Q: What does DFT (r2SCAN) give for cubic perovskite BaCrO3?
A: The magnetic moment is 0.00 μ_B/atom.

Q: What does DFT (r2SCAN) give for cubic sodium tungsten bronze Na3W4O12 [Im-3, #204]?
A: The magnetic moment is 0.00 μ_B/atom.

Q: What does r²SCAN+rVV10 give for monoclinic Li4P2Se6 [C2/m, #12]?
A: The magnetic moment is 0.00 μ_B/atom.

Q: What does r²SCAN+rVV10 give for tetragonal TlInSe2 [I-42d, #122]?
A: The magnetic moment is 0.00 μ_B/atom.